DFT results

PBEsol on HSE06 geometries run on AlN, Ca-Zn pair (Ca(Al)–Zn(Al)), charge 0, spin 1, about C1 symmetry, nucleus: Ca with 5 N at 2.17 to 2.82 Å, part of the defect, 2.23 Å from the atom with the most spin (remark: the isotropic part lacks core polarization) finished: isotropic ⁴³Ca hyperfine coupling a = 3.57 MHz, anisotropic ⁴³Ca hyperfine constant b (A∥ = a + 2b) = -3.40 MHz
DD-r2SCAN run on GaP, Cd-H pair (Cd(Ga)–H(i)), lowest-energy configuration for each charge state (remark: not checked against measurements) finished: lowest principal elastic dipole moment at charge 0 (positive sign: defect expands the lattice) = 9.8 eV, intermediate eigenvalue of the elastic dipole tensor in charge state 0 (positive for lattice expansion) = 9.8 eV, P_1 in the 0 charge state (elastic dipole principal values ordered P_1 ≥ P_2 ≥ P_3, positive for dilatation of the crystal) = 10.4 eV
r2SCAN meta-GGA run on Cl on the N site at the (10-12) twin boundary in WC-type TaN, substituted for N where the boundary is most open, one solute atom per 0.69 nm² of grain boundary (remark: not checked against measurements) finished: segregation energy relative to a substitutional site in bulk TaN (negative = favorable segregation) = -2.67 eV
HSE06 on r2SCAN geometries run on amorphous In-Ga-Zn-O (In:Ga:Zn = 10:1:1), O atom (bonded to 3 In and 1 Ga; to 2 In and 1 Ga without the defect; 3.49 Å from the defect) at an O vacancy (charge +2; the missing O was bonded to 3 In and 1 Ga; nearest metals Ga at 2.0 Å, In at 2.3 Å, In at 2.4 Å, In at 2.9 Å and In at 3.5 Å) (remark: such values missed their lab check; a learned potential made the glass; includes a lasting rearrangement of the glass) finished: ¹⁷O quadrupolar coupling constant C_Q = 3.31 MHz
r2SCAN + T-matrix and Boltzmann transport run on InN, C atom occupying an In lattice site (C(In)), charge state +1, off-center C, free-carrier scattering neglected, defect concentration 1×10²⁰ cm⁻³ (remark: this method missed its lab check on dopants that give free carriers) finished: average defect scattering rate of 0.5 THz phonons from mass contrast alone = 0.016 ns⁻¹, average defect scattering rate of 1 THz phonons from mass contrast alone = 0.23 ns⁻¹, average defect scattering rate of 1.5 THz phonons from mass contrast alone = 1.0 ns⁻¹, average defect scattering rate of 2 THz phonons from mass contrast alone = 3.0 ns⁻¹, average defect scattering rate of 3 THz phonons from mass contrast alone = 22 ns⁻¹, average defect scattering rate of 4 THz phonons from mass contrast alone = 52 ns⁻¹
harmonic transition-state theory on optB88-vdW//rev-vdW-DF2 run on reaction Mo((CH3)3CN)2(N(CH3)2)2* → Mo((CH3)3CN)2(CH3NCH2)(N(CH3)2)* + H* on Mo(110) precovered with 2.3 (CH3)3CN per nm², simulation cell of 1.75 nm² in the surface plane (remark: the same calculation in rev-vdW-DF2 missed its lab check on clean surfaces' barriers; may be too fast, as any rise to the separated fragments isn't counted) finished: log10(k_f/s⁻¹) at 200 °C = 6.9, log10(k_f/s⁻¹) at 300 °C = 7.9, log10(k_f/s⁻¹) at 400 °C = 8.6
rev-vdW-DF2 run on the reaction Co(iPr-amd)2(g) + Si2H6(g) → CoSi2(s) + 4 CH3CCH(g) + 2 CH3CN(g) + 9 H2(g) + N2(g), iPr-amd: N,N'-diisopropylacetamidinate (remark: this method missed its lab check, putting depositions too far uphill) finished: ΔE_el for the reaction = 10.67 eV, reaction free energy at 200 °C with each gas at 1 bar = -0.93 eV, reaction free energy at 300 °C with each gas at 1 bar = -2.93 eV, reaction free energy at 400 °C with each gas at 1 bar = -4.93 eV
ωB97M-V//r2SCAN+rVV10 run on (10-14) surface of MnCl2, reaction Mn(CH3CN)* + CH3CN(g) → Mn(CH3CN)2* at a top Mn atom (originally bonded to 5 Cl), lateral cell area of 1.58 nm² (remark: not checked against measurements; a state may be metastable) finished: reaction energy for uptake of the ligand = -0.59 eV